Computed values

According to DFT (PBEsol), Cd5S3Te2 [I-4m2] (-2.25% uniaxial strain along [001]) has an energy relative to the unstrained structure of 0.986 meV atom⁻¹ and a stress along the uniaxial loading direction (positive for tension) of -0.484 GPa.
At the r2SCAN meta-GGA level, triclinic TeS [P1, #1] (-3% biaxial strain in the (001) plane) (remark: doubtful: it relaxed to a cell whose proportions differ from the given one's by over 8%) shows an energy relative to the unstrained structure of 2.920 meV atom⁻¹ and a mean biaxial stress (tension positive) of -0.542 GPa.